First-principles data

Q: What does r2SCAN molecular dynamics give for the recoil ejection of GaCl3 from the surface of (110) surface of GaAs, initially bare, with 8.9 chlorine atoms added per square nanometer (single 0.6829 eV recoil event, entire GaCl₃ fragment knocked perpendicularly away from the surface, initially held by 1 Ga–Cl bond with its Ga atom 1.78 Å lower than the highest atom, lateral cell area 1.35 nm², 0 K)?
A: The net restoring force F acting on the recoiling GaCl₃ at 60.88 fs is 0.44 eV/Å, the net restoring force F acting on the recoiling GaCl₃ at 136.79 fs is 0.32 eV/Å, the net restoring force F acting on the recoiling GaCl₃ at 226.1 fs is 0.12 eV/Å, the net restoring force F acting on the recoiling GaCl₃ at 333.27 fs is 0.15 eV/Å and the net restoring force F acting on the recoiling GaCl₃ at 471.7 fs is 0.08 eV/Å.